Sr4Ag5Zn2 in P2/m was studied in r2SCAN meta-GGA, where its wavelength of the dip in reflectivity equals 740 nm and its reflectance at the dip minimum equals 64 %.
Sc6GeS3 in P21/m was studied in r2SCAN meta-GGA, where its density of electronic states at ε_F equals 0.68 per eV per atom.
Ag2TeO4 (silver tellurate) in C2/m was studied in r2SCAN meta-GGA, where its interband threshold energy E_ib equals 0.87 eV, its percentage of solar radiation absorbed by an opaque slab equals 81 %, its luminous transmittance of a 10 nm thick film equals 77 %, its width of the hyperbolic region equals 0.00 eV and its average interband ε₂ between 800 and 2500 nm equals 1.2.
Within HSE06 hybrid DFT, Rb3UPu2S6 in C2/m is found to have a calculated E_g^dir of 0.77 eV.